Computed values

We ran DFT-HSE06 on substitutional In on the Hf site in o-hafnia (Pca2₁) (charge -2, spin 1/2, about C1 symmetry, nucleus: O with 2 Hf at 1.97 to 2.06 Å and 1 In at 2.29 Å, 2.29 Å from the atom with the most spin) (remark: this charge is never the stable one; the electron may be partly the host's own) and found that its ¹⁷O A-tensor eigenvalue of smallest magnitude is -53.3 MHz, its principal component of A(¹⁷O) with the second-largest magnitude is -53.7 MHz, its ¹⁷O HFC principal value Aii (greatest in magnitude) is -70.0 MHz and its core correction A1c to the ¹⁷O Fermi-contact hyperfine coupling is 3.44 MHz. When a Hf atom (bonded to 4 O, and to O of the surface) of intact adsorbed Hf(OMe)4 on a-SiO₂ with F coverage of 4.1 nm⁻² (θ = 0.69 nm⁻²) is calculated with HSE06 ΔSCF on r2SCAN+rVV10 geometries (remark: its lab check passed, but had no case like this; one small patch, and a learned potential made the glass; the surface is metastable, as it has a lower form; its calibration, in a metal, may not carry over; at best metastable, as a reacted form is lower; less sure for a transition metal in a compound), the Hf 4f7/2 core-level binding energy (CLBE, from the surface's pre-adsorption vacuum level, aligned to one measured peak) is 22.56 eV.